orthorhombic In$_4$Pd$_2$Y$_5$ (Pbam, orthorhombic) | r2SCAN | minimum Y–Pd interatomic distance: 2.85 angstrom | minimum Pd–In interatomic distance: 2.93 angstrom | minimum Y–In interatomic distance: 3.22 angstrom
tetragonal NbAcON$_2$ (P4mm, tetragonal) | r2SCAN | minimum Nb–O interatomic distance: 1.92 angstrom | minimum Nb–N interatomic distance: 2.07 angstrom | minimum Ac–N interatomic distance: 2.66 angstrom
Hg3GaBr (C2) | r2SCAN+rVV10 | minimum Ga–Br interatomic distance: 2.56 angstrom | minimum Hg–Ga interatomic distance: 2.62 angstrom
KLiMgS2 (I-4m2) | r2SCAN | minimum Li–S interatomic distance: 2.44 angstrom | minimum Mg–S interatomic distance: 2.44 angstrom | minimum K–S interatomic distance: 3.51 angstrom
orthorhombic CoSbTe$_3$ (Pnma, orthorhombic) | r2SCAN+rVV10 | minimum Co–Te interatomic distance: 2.54 angstrom | minimum Sb–Te interatomic distance: 2.86 angstrom
C14H14ClNO4 (Cc) | r2SCAN+rVV10 | minimum H–N interatomic distance: 1.03 angstrom | minimum C–H interatomic distance: 1.08 angstrom | minimum C–O interatomic distance: 1.21 angstrom | minimum C–N interatomic distance: 1.32 angstrom | shortest C–C distance: 1.39 angstrom | minimum C–Cl interatomic distance: 1.74 angstrom
Co3TeO6 (C2/c) | r2SCAN+U | minimum Te–O interatomic distance: 1.91 angstrom | minimum Co–O interatomic distance: 1.93 angstrom
tetragonal Rh$_3$RuLa$_2$P$_4$ (P$\bar{4}$m2, tetragonal) | r2SCAN | minimum Rh–P interatomic distance: 2.35 angstrom | minimum Ru–P interatomic distance: 2.44 angstrom | minimum La–P interatomic distance: 3.11 angstrom